Calculated properties

tin(II) bromide (No. 12), +1.5% strain along the [100] axis, no transverse cell relaxation
functional: rVV10
strain-induced change in total energy: 0.552 meV/atom
σ (uniaxial, tension positive): 0.367 GPa